Calculated properties

According to DFT (PBE), neutral v<sub>Al</sub> in orthorhombic AlInPAs (space group #25) (supercell of 32 atoms) (remark: doubtful: the moment doesn't fit the electron count, so bands are partly filled on this k-mesh) has a net spin magnetization integrated over the cell of 1.693 Bohr magnetons and a highest spin moment of any atom of 0.133 Bohr magnetons.
At the DFT (PBEsol) level, a thin (110)-oriented layer of NiCoSi<sub>2</sub> (~9 Å thick ({110} of the parent tetragonal lattice)) shows a WF of 5.0 eV.
According to DFT (PBEsol), ScMn2S3 (space group Immm) has a magnetic moment of 1.5 μ_B/atom.
At the PBE+D3(BJ) level, a nanosheet of trigonal VSe<sub>2</sub> (space group #164) (layer count 4) shows a magnetic moment of 0.2 μ_B/atom.